First-principles data

* ThFe₄Si₄ [I4/mmm]: r2SCAN mass density 7.92 g/cm³, energy above the lowest-energy combination of other phases 20 meV atom⁻¹, cohesive energy 5.21 eV per atom, DOS at the Fermi level 0.39 per eV per atom
* Rb₂Ba₂Te₃ [I2₁3]: an optimally tuned hybrid (PBE-based, with a spin-orbit correction) offset of the lowest direct gap above the band gap, calculated with the optimally tuned hybrid 0.00 eV
* NpNi5 [P6/mmm]: PBEsol E_g (PBEsol, f bands excluded, Hubbard-I valence) 0.0 eV
* LiMnNiSn [F4̄3m]: r2SCAN cell volume per atom 14 A^3/atom